Computed values

Calculations on MoOCl4 adsorbed on SiO2(101) (α-cristobalite, OCH3 coverage 4.9 nm⁻²) (1.63 nm² surface unit cell) with transition-state theory on ωB97M-V//r2SCAN+rVV10 (remark: not checked against measurements) yield an Arrhenius activation energy Ea,des for desorption of the intact molecule, T = 250 °C of 0.70 eV, a 150 °C rate constant for desorption as the intact molecule, as log10(k/s⁻¹) of 9.0, a 250 °C rate constant for desorption as the intact molecule, as log10(k/s⁻¹) of 10.6, a 350 °C rate constant for desorption as the intact molecule, as log10(k/s⁻¹) of 11.7 and a 450 °C rate constant for desorption as the intact molecule, as log10(k/s⁻¹) of 12.4.